rhombohedral BiAlO₃ [R3c, no. 161], Li at the Al position, 1-in-8 replacement by AM05 (remark: doubtful: it includes the strain energy of another functional's geometry) -> ΔE_sub 5.72 eV
Fe₂CoGe [F4̄3m, no. 216], Mg at the Co position, 1-in-8 replacement by PET-OMat-S (machine-learned potential) -> ΔE_sub 1.36 eV
Ti₃TaAl₂C₂ [P3m1, no. 156], Nb at the Ti position (site 2 of 3), 1-in-12 replacement by HSE06 -> ΔE_sub 0.12 eV
ZrPdSi [P31m, no. 157], Al at the Si position (next to 6 Pd and 3 Zr), 1-in-9 replacement by r²SCAN -> ΔE_sub 0.49 eV
Ge₂Si₃C₂ [R3m, no. 160], As at the Ge position (site 1 of 4), 1-in-12 replacement by r2SCAN+rVV10 -> ΔE_sub -0.17 eV
cinnabar-type mercuric selenide [P3₂21, no. 154], C at the Se position, 1-in-12 replacement by r2SCAN+D3(BJ) -> ΔE_sub 5.62 eV
modified-fluorite ruthenium(IV) oxide, N at the O position, 1-in-32 replacement by r2SCAN+rVV10 -> ΔE_sub 2.73 eV
TlCuHfS₃ [Cmcm, no. 63], Ta at the Hf position, 1-in-6 replacement by AM05 (remark: doubtful: it includes the strain energy of another functional's geometry) -> ΔE_sub 2.42 eV
ScAgZn₂ [F4̄3m, no. 216], Mg at the Ag position, 1-in-8 replacement by SG4 (remark: doubtful: it includes the strain energy of another functional's geometry) -> ΔE_sub 0.42 eV
tantalum tetratelluride [C2/c, no. 15], Lu at the Ta position, 1-in-6 replacement by OFR2 (remark: doubtful: it includes the strain energy of another functional's geometry) -> ΔE_sub -2.04 eV
Pd₂InO₄ [C2/c, no. 15], Ga at the In position, 1-in-4 replacement by MACE-MPA-0 (machine-learned potential) -> ΔE_sub 0.15 eV
SrCrNiP₂ [I4̄m2, no. 119], Co at the Cr position, 1-in-5 replacement by GGA-PBEsol -> ΔE_sub -0.39 eV
Mn5Si3-type Zr₅Si₃, Ca at the Zr position (15-fold site), 1-in-20 replacement by r2SCAN+SOC (remark: doubtful: it includes the strain energy of another functional's geometry) -> ΔE_sub 1.34 eV
SnTeS₄, Ta at the Sn position in a sheet, 1-in-12 replacement by HSE06 (remark: doubtful: it includes the strain energy of another functional's geometry) -> ΔE_sub -2.24 eV
ZrAgIn2 [P4/mmm], Ta substituting for Zr, 1 in 8 by GGA-PBEsol (remark: doubtful) -> ΔE_sub 1.85 eV
ordered Ge₃.₅Si₂.₅C [R3m, no. 160], Sn at the Ge position (site 7 of 7), 1-in-21 replacement by HSE06 -> ΔE_sub 1.01 eV
Ta₂TiSi₂C₅ [P3m1, no. 156], Ge at the C position (next to 4 Si), 1-in-15 replacement by GGA-PBEsol -> ΔE_sub 1.07 eV
ordered In₀.₃₇₅Ga₀.₆₂₅Se₀.₅S₀.₅ [P1, no. 1], Sb at the S position (site 2 of 4), 1-in-8 replacement by HSE06+D3(BJ) (remark: doubtful: it includes the strain energy of another functional's geometry) -> ΔE_sub 2.77 eV
CaZn₃Ga [I4mm, no. 107], Pb at the Ga position, 1-in-5 replacement by r2SCAN+SOC -> ΔE_sub 0.41 eV
ordered Sr₀.₅Ca₀.₅SnTe₂ [P2/m, no. 10], Ge at the Sn position (site 1 of 2), 1-in-8 replacement by PET-OMat-S (machine-learned potential) -> ΔE_sub 0.70 eV
Cd₆Se₅Te [Pm, no. 6], Ga at the Cd position (site 5 of 6), 1-in-12 replacement by HSE06 (remark: doubtful: it includes the strain energy of another functional's geometry) -> ΔE_sub 1.11 eV
CdI2-type zirconium ditelluride, Re at the Zr position, 1-in-9 replacement by LDA (remark: doubtful: it includes the strain energy of another functional's geometry) -> ΔE_sub 4.22 eV
ScHfZr₂N [P2/m, no. 10], W at the Zr position, 1-in-12 replacement by PET-MAD-S 1.6 (machine-learned potential) -> ΔE_sub 1.58 eV
D019 MoIr₃, Cu at the Mo position, 1-in-6 replacement by r²SCAN -> ΔE_sub 1.54 eV